First-principles data

amorphous InGaZnO4 (cooled at 270 K/ps), Zn atom (bonded to 4 O; 4.00 Å from the defect) at interstitial H (charge -1; as a hydroxyl; nearest metals Ga at 2.2 Å, Ga at 2.3 Å, Ga at 2.6 Å, Zn at 2.7 Å and Ga at 2.8 Å)
functional: HSE06 on r2SCAN geometries
remark: such values missed their lab check; a learned potential made the glass; metals trap two of the electrons, and in HSE06 such forms are almost never as stable as charge +1; includes a lasting rearrangement of the glass
⁶⁷Zn NMR quadrupolar coupling parameter C_Q: 37.6 MHz